Calculated properties

| crystal | system | method | remark | electron-impact TICS at 70 eV [Å²] | electron-impact TICS at 100 eV [Å²] | electron-impact TICS at 200 eV [Å²] | electron-impact TICS at 500 eV [Å²] | electron-impact TICS at 1000 eV [Å²] |
|---|---|---|---|---|---|---|---|---|
| gaseous VO(OMe) | name: methoxooxovanadium | binary-encounter-Bethe (BEB) theory on G0W0 levels//ωB97X-D3(BJ) | not checked against measurements | 10.8 | 10.8 | 9.11 | 5.65 | 3.50 |
| gaseous Ru(allyl)Cl(CO)3 | name: (allyl)tricarbonylchlororuthenium | binary-encounter-Bethe (BEB) theory on G0W0 levels//ωB97X-D3(BJ) | not checked against measurements | 26.1 | 25.7 | 21.0 | 12.6 | 7.70 |
| gaseous WCl3(OH) | name: trichloro(hydroxo)tungsten | binary-encounter-Bethe (BEB) theory on G0W0 levels//ωB97X-D3(BJ) | not checked against measurements | 17.4 | 16.8 | 13.2 | 7.72 | 4.66 |
| gaseous InMe3(OMe2) | name: (dimethyl ether)trimethylindium | binary-encounter-Bethe (BEB) theory on G0W0 levels//ωB97X-D3(BJ) | not checked against measurements | 22.8 | 22.3 | 17.9 | 10.6 | 6.51 |
| gaseous Ge(OH)(dmap) | name: (1-dimethylamino-2-propoxo)(hydroxo)germanium | binary-encounter-Bethe (BEB) theory on G0W0 levels//ωB97X-D3(BJ) | not checked against measurements | 24.1 | 23.6 | 18.9 | 11.1 | 6.77 |
| gaseous ZnCpCl | name: chloro(cyclopentadienyl)zinc | binary-encounter-Bethe (BEB) theory on G0W0 levels//ωB97X-D3(BJ) | not checked against measurements | 17.3 | 17.0 | 13.9 | 8.56 | 5.33 |
| gaseous Ga(tBu)3 | name: tris(tert-butyl)gallium | binary-encounter-Bethe (BEB) theory on G0W0 levels//ωB97X-D3(BJ) | not checked against measurements | 39.7 | 38.3 | 30.2 | 17.8 | 10.8 |
| gaseous GaMe3(PMe3) | name: trimethyl(trimethylphosphine)gallium | binary-encounter-Bethe (BEB) theory on G0W0 levels//ωB97X-D3(BJ) | not checked against measurements | 27.0 | 26.0 | 20.4 | 12.0 | 7.36 |
| gaseous BBr3(PMe3) | name: tribromo(trimethylphosphine)boron | binary-encounter-Bethe (BEB) theory on G0W0 levels//ωB97X-D3(BJ) | not checked against measurements | 28.6 | 26.8 | 20.2 | 11.4 | 6.77 |
| gaseous CHI3 | name: triiodomethane | binary-encounter-Bethe (BEB) theory on G0W0 levels//ωB97X-D3(BJ) | not checked against measurements | 18.6 | 17.0 | 12.3 | 6.75 | 3.97 |
| gaseous ZrI4 | name: zirconium tetraiodide | binary-encounter-Bethe (BEB) theory on G0W0 levels//ωB97X-D3(BJ) | not checked against measurements | 26.0 | 23.7 | 17.1 | 9.40 | 5.54 |
| gaseous PdCl2(cod) | name: dichloro(1,5-cyclooctadiene)palladium | binary-encounter-Bethe (BEB) theory on Hartree-Fock orbitals with an ωB97M-V threshold | not checked against measurements | 29.0 | 28.4 | 22.8 | 13.5 | 8.19 |
| gaseous SiCl(NMe2)3 | name: chlorotris(dimethylamino)silane | binary-encounter-Bethe (BEB) theory on G0W0 levels//ωB97X-D3(BJ) | not checked against measurements | 32.3 | 31.3 | 24.6 | 14.3 | 8.61 |